DFT results

r2SCAN-L predicts that Ba2CrNbO6 (Fm-3m) (remark: not the ground state) has an atomic volume of 13.1 Å³ per atom. WC predicts that a neutral vacancy on the Hf sublattice (V(Hf)) in ordered Hf0.5Ti0.5N (P63/mmc) (32-atom cell) has a D(E) averaged from about 0.4 eV below to about 0.4 eV above E_F of 0.323 states/eV per atom.